## clean (100) surface of TiN, reaction [C2H6N]* + Ru(cymene)(chd) → [C2H6N]Ru(cymene)* + chd (Ru(cymene)(chd) = (1,3-cyclohexadiene)(p-cymene)ruthenium) at a full inhibitor layer of bis(dimethylamino)dimethylsilane (bound by SiMe2(NMe2)2 → SiC4H12N* + C2H6N*; 1.1 per nm²), simulation cell cross-section 1.78 nm²
r2SCAN+rVV10 results
remark: not checked against measurements; from a constrained structure, not a true saddle
transition-state energy relative to the separated reactants: 2.05 eV
E_a from the adsorbed state: 2.89 eV